Computed values

formula  symmetry  system  functional  remark  binding energy Eb of the defect pair (negative for attraction) [eV]
Ta9As2Te16  P1, #1  middle pair  rMS-RPBEl  doubtful: it includes the strain energy of another functional's geometry  0.150
Sn2Bi10Se9O12  Cm  far pair  DFT (r2SCAN)  doubtful: the cells may differ in a second way, such as a distortion that only some of them made, so their differences needn't come from the stated change  -0.441
Rh2AuIr13  Pmma, #51  middle pair  HSEsol  doubtful: it includes the strain energy of another functional's geometry  0.036
Rh25Zr2  Immm, #71  close pair  DFT (LDA)  doubtful: it includes the strain energy of another functional's geometry  0.382
PtNb6B7  P1, #1  close pair  r2SCAN+SOC  doubtful: it includes the strain energy of another functional's geometry  -0.319
Mo16Nb2C9  C2, #5  middle pair  hybrid DFT (HSE06)  doubtful: it includes the strain energy of another functional's geometry  -0.026
Rh4LiSn7  Imma  far pair  DFT (r2SCAN)  doubtful: the cell, or its vacuum, may be too small for this result  0.137
Sr9Al8SnSi18  C2/m  close pair  MACE-MPA-0 (machine-learned potential)  -  0.034
Al2In5CdSb8  I-4, #82  far pair  MS1  doubtful: it includes the strain energy of another functional's geometry  0.102
Bi6Ag13Mn2O18  R3m, #160  far pair  DFT (r2SCAN)  doubtful: it includes the strain energy of another functional's geometry  1.307
MnSc5Mg3Si6  C2/m, #12  far pair  hybrid DFT (HSE06)  doubtful: it includes the strain energy of another functional's geometry  -0.182
In8PoS7Se4  P1, #1  far pair  MS1  doubtful: it includes the strain energy of another functional's geometry  -0.041
Zn2Rh2NbHf7  I4/mmm, #139  far pair  HISS  doubtful: it includes the strain energy of another functional's geometry  0.007
LuCa5Sr3As6  C2/m, #12  close pair  DFT (PBEsol)  doubtful  -0.118
Pt3K6Ge2C16N18  P1, #1  far pair  PET-OMAD-S (machine-learned potential)  -  -1.356
Pd25Nb9Ge2  Immm, #71  middle pair  HISS  doubtful: it includes the strain energy of another functional's geometry  0.047